Crystal	Space group	Theory	Theoretical bandgap [eV]
La₂ZnIrO₆	R3̄	HSE	1.29
InTaSe₂	P6̄m2	HSE	0.00
C₁₂H₁₃ClO₄	P1̄	r2SCAN+rVV10	3.02
Y₈SnGe₅	I4̄	HSE	0.00
C₁₅H₁₁NO₃S	P1̄	HSE	3.05
Sr₂SnAs₂	P4/mbm	HSE	0.00
ScMgNiCu	F4̄3m	r²SCAN	0.00
Cs₂KTl₃F₆	C2/m	HSE	4.59
TlU₃O₉	Cmmm	r2SCAN+U	1.43
AuGaI₃Br	P1	HSE	3.03
Ag₆SeSF₂	P1	GW (G₀W₀@r2SCAN)	1.35
LuWO4Cl	P-1	HSE	4.79